{"compound": "gas-phase ion-pair formation e⁻ + MnCp(CO)(NH3) → MnCp(CO)⁻ + NH3⁺ + e⁻", "method": "r2SCAN-D4//ωB97X-D3(BJ)", "remark": "not checked against measurements; a ground state's spin is unsure", "thermodynamic threshold (T = 0 K) [eV]": 9.88}